Calculated properties

| Compound | Symmetry | Case | Functional | Remark | Result |
|---|---|---|---|---|---|
| TiCo4Ge3 | I4/mmm | - | r2SCAN | - | density of states within about 0.2 eV of the Fermi level 0.246 states/eV per atom; spin polarisation near the Fermi level 73.05 %; shear modulus (Hill average) 52.81 GPa; Young's modulus (Hill average) 144.6 GPa; elastic constant C11 276.9 GPa; elastic constant C12 136.0 GPa |
| MoClI3 | P63mc | - | evGW0@r2SCAN | - | calculated band gap 2.76 eV |
| Ru4PtNi | P3m1 | - | r2SCAN+rVV10 | - | volume 13.3 Å³/atom |
| Ba2ZnO3 | P-3m1 | - | vdW-DF-C09 | without LO-TO splitting | top optical phonon 431 cm-1 |
| Mn4CoIr3 | I4/mmm | - | PBEsol+DMFT | - | largest lasting moment of a d shell in the paramagnet 3.411 μB; largest instantaneous moment of a d shell 3.611 μB |
| Hf4AlC2Se | P-6m2 | +0.75% equibiaxial strain in (0001) | optB88-vdW | - | calculated band gap 0.00 eV |
| γ-N | - | under 4 GPa | rVV10 | - | hole mass (harmonic mean over directions) 3.397 m_e |
| Sn6SSeTe4 | P-3m1 | - | r2SCAN | - | volume 30.0 Å³/atom |